At the transition-state theory on r2SCAN+rVV10 level, the reaction O-H* + HfCl4 → O-HfCl3* + HCl at a full inhibitor layer of aniline (bound by aniline + NH2* → C6H6N* + NH3; 3.8 per nm²), less one molecule per cell, on aminated m-HfO2(001) with 3.8 bridging NH2/nm² and 3.8 bridging OH/nm² (1.06 nm² cell, gas at 10 Pa) (remark: not checked against measurements; from a constrained structure, not a true saddle; the products lie above the transition state; the slab has a lower form; with estimated vibrations) shows a common logarithm of the net per-site reaction rate in s⁻¹ at 150 °C, competition from other reactions ignored of 0.6, a common logarithm of the net per-site reaction rate in s⁻¹ at 250 °C, competition from other reactions ignored of 3.0 and a common logarithm of the net per-site reaction rate in s⁻¹ at 350 °C, competition from other reactions ignored of 4.0.
According to r2SCAN+rVV10, WCl5 adsorbed on a full inhibitor layer of bis(dimethylamino)dimethylsilane (bound by SiMe2(NMe2)2 → SiC4H12N* + C2H6N*; 1.1 per nm²) on bare TiN(100) (1.78 nm² cell) (remark: not checked against measurements) has an adsorption energy of the intact molecule, negative when bound of -3.38 eV.
According to transition-state theory on r2SCAN+rVV10, the reaction Si(OH)(OtBu)3 → C12H27O4Si* + H* (by O-H scission; Si(OH)(OtBu)3 = tris(tert-butoxy)(hydroxy)silane) at a full inhibitor layer of butanethiol (bound by BuSH → C4H9S* + ½ H2; 5.7 per nm²) on bare Ru(0001) surface (1.57 nm² cell, gas at 10 Pa) (remark: not checked against measurements; a surface atom is drawn up, over an unknown barrier; from a constrained structure, not a true saddle; with estimated vibrations) has an activation energy of the reaction from the adsorbed state, from the local Arrhenius slope at 250 °C of 7.35 eV, a log10 of the forward prefactor in s⁻¹ at 250 °C, with the adsorbed state as the initial state of 13.5, a log10 k_fwd (k_fwd in s⁻¹, adsorbed reactant) at 250 °C of -57.3 and a log10 of the reaction probability per surface collision at 250 °C of -70.9.
At the transition-state theory on HSE06-D3(BJ)//r2SCAN+rVV10 level, the reaction Mo(MeCp)(CO)2(NO) → Mo(MeCp)(CO)(NO)* + CO (Mo(MeCp)(CO)2(NO) = dicarbonyl(methylcyclopentadienyl)(nitrosyl)molybdenum) at a full inhibitor layer of bis(dimethylamino)dimethylsilane (bound by SiMe2(NMe2)2 + H* → SiC4H12N* + C2H7N; 2.1 per nm²) on amorphous SiO2 with 4.1×10¹⁴ OH/cm² (1.45 nm² cell, gas at 10 Pa) (remark: not checked against measurements; an unconfirmed saddle; one patch of a glass that a learned potential made; the slab has a lower form; with estimated vibrations) shows a log10 k_fwd (k_fwd in s⁻¹, adsorbed reactant) at 250 °C of -10.5.
At the transition-state theory on r2SCAN+rVV10 level, the reaction Hf(NMe2)4 → C8H23HfN4* + H* (by C-H scission; Hf(NMe2)4 = tetrakis(dimethylamido)hafnium) at a full inhibitor layer of 1-hexene (bound by BuCHCH2 → C6H11* + ½ H2; 3.4 per nm²), less one molecule per cell, on bare W(110) surface (1.48 nm² cell, gas at 10 Pa) (remark: not checked against measurements; with estimated vibrations) shows an activation energy of the reaction from the adsorbed state, from the local Arrhenius slope at 250 °C of 0.72 eV, a log10 of the forward prefactor in s⁻¹ at 250 °C, with the adsorbed state as the initial state of 8.5, a log10 k_fwd (k_fwd in s⁻¹, adsorbed reactant) at 250 °C of 1.6, a decadic logarithm of the reverse reaction rate constant, k in s⁻¹, at 250 °C of 6.0 and a log10 of the reaction probability per surface collision at 250 °C of -9.5.
At the r2SCAN+rVV10 level, bis(ethylcyclopentadienyl)ruthenium adsorbed on a full inhibitor layer of (dimethylamino)trimethylsilane (bound by SiMe3(NMe2) → SiC5H14N* + ½ H2; 2.0 per nm²) on bare Cu(100) surface (1.01 nm² cell) (remark: not checked against measurements; crowded by its periodic images) shows an adsorption energy of the intact molecule, negative when bound of -0.81 eV.